Calculated properties

underdense amorphous InGaZnO4 of density 5.53 g/cm³, 11 O atoms (those within 4 Å of the defect) at an O vacancy holding one H (charge +1; as H on metal; the missing O was bonded to 1 In and 2 Ga; nearest metals Ga at 1.7 Å, In at 2.2 Å, Ga at 2.5 Å, Zn at 3.0 Å and Ga at 3.5 Å) / r²SCAN (remark: not checked against measurements; a learned potential made the glass; without the cell's charged background, about 0.2 eV higher per unit of positive charge) / average initial-state O 1s BE shift vs. the same atoms in the defect-free cell: 0.09 eV